Crystal; Symmetry; Functional; Remark; Formation energy from the elements [eV/atom]
orthorhombic NbTa; Cmmm, #65; MS2; -; 0.00
tetragonal Sc5Mn4Cu; P4/mmm, #123; r²SCAN; doubtful: it includes the strain energy of another functional's geometry; 0.03
orthorhombic MgScPt4Ge2; Amm2, #38; HSE; doubtful: it includes the strain energy of another functional's geometry; -0.95
orthorhombic TaIr; Pmma, #51; SevenNet-l3i5 (machine-learned potential); -; -0.58
Co5Pt6; Immm; GGA-PBEsol; -; 0.04
RuPt6Ni; P4/mmm; GGA-PBEsol; -; -0.02
cubic TaNiCo4; F-43m, #216; MACE-MPA-0 (machine-learned potential); -; -0.10
HfRuRhIn; P-43m; BLYP; doubtful: it includes the strain energy of another functional's geometry; -0.54
KRbCu2C4; P4/mmm; GGA-PBEsol; -; 0.38
rhombohedral CdHg2Zn2S5; R3m, #160; SevenNet-l3i5 (machine-learned potential); -; -0.48
tetragonal TiCrAl6; P4/mmm, #123; RPA@PBEsol; doubtful: it includes the strain energy of another functional's geometry; -0.27
Ni2AuIn; P4/mmm; rSCAN; doubtful: it includes the strain energy of another functional's geometry; -0.10
rhombohedral ZrTaV2O6; R3, #146; r²SCAN; -; -2.84
triclinic C16H22Br6F2N2Si; P-1, #2; BEEF-vdW; -; -0.32
tetragonal PtTiGeSi; P4mm, #99; RPA@r2SCAN; -; -0.39
hexagonal Cd4ZnGaN2; P-6m2, #187; HSE; -; 0.56
tetragonal Ga3BiTe2; I4/mmm, #139; GGA-PBEsol; -; -0.14
orthorhombic RbLiAuBr4; Pmmm, #47; r²SCAN; -; -1.17
monoclinic PtV2SnS8; P2/m, #10; LDA; doubtful: it includes the strain energy of another functional's geometry; -0.71
tetragonal MnTiCu; P4/nmm, #129; PET-OMat-S (machine-learned potential); -; 0.00
rhombohedral Au3Cu2; R-3m, #166; RPA@PBEsol; doubtful: it includes the strain energy of another functional's geometry; 0.05
triclinic Ag2Sn3GeAs6; P1, #1; GGA-PBEsol; -; 0.03
tetragonal Re3Pb; P4mm, #99; MACE-MPA-0 (machine-learned potential); -; 1.06
SnPd2Cu; P4/mmm; LDA; -; -0.39